DFT results

SrRh2Al2 in P4/nmm; r2SCAN; optical dielectric constant (real part, 633 nm) -7.6; imaginary dielectric function ε$_{2}$(633 nm) 18
ScGa$_{4}$ in Imma; r2SCAN; optical dielectric constant (real part, 633 nm) -19; imaginary dielectric function ε$_{2}$(633 nm) 39
Sc$_{4}$AgAuGa$_{2}$ in R-3m; r2SCAN; optical dielectric constant (real part, 633 nm) 3.6; imaginary dielectric function ε$_{2}$(633 nm) 14
Sc2MgZn3 in P-3m1; r2SCAN; optical dielectric constant (real part, 633 nm) 0.46; imaginary dielectric function ε$_{2}$(633 nm) 14
PrPtSi in I4$_{1}$md; r2SCAN; optical dielectric constant (real part, 633 nm) -4.3; imaginary dielectric function ε$_{2}$(633 nm) 14
Ta$_{4}$NbRu$_{5}$ in P4/mmm; r2SCAN; optical dielectric constant (real part, 633 nm) 8.6; imaginary dielectric function ε$_{2}$(633 nm) 23
Y$_{2}$Ni$_{4}$As$_{3}$P in P-4m2; r2SCAN; optical dielectric constant (real part, 633 nm) 2.2; imaginary dielectric function ε$_{2}$(633 nm) 17
TaNb$_{4}$W$_{4}$ in I4/mmm; r2SCAN; optical dielectric constant (real part, 633 nm) -1.7; imaginary dielectric function ε$_{2}$(633 nm) 24